DFT results

OFR2 gives Nb2 Pb1 Sn2 Ti1 Zr3 (space group Amm2) (remark: doubtful: it includes the strain energy of another functional's geometry) an energy of mixing from Zr3Ti3Sn2Pb and Zr3Nb3Sn2Pb in the P-62m structure of -14.93 meV/atom.